First-principles data

Within LAK with a full core hole on r2SCAN geometries, an O atom (neighbours Zn at 1.82 Å (which has 3 O), In at 2.10 Å (5 O), In at 2.23 Å (5 O); 3.91 Å from the defect) at an O vacancy (charge 0; the missing O was bonded to 3 In and 1 Ga; nearest metals In at 2.0 Å, Ga at 2.0 Å, In at 2.2 Å, In at 2.5 Å and Zn at 3.5 Å) in low-density amorphous InGaZnO4 (4.75 g/cm³) (spectral broadening 1 eV, measured ZnO peak used as the energy calibration standard) (remark: such values missed their lab check; a learned potential made the glass) is found to have a peak energy of the O K-edge absorption (5th of 5 peaks) of 546.8 eV.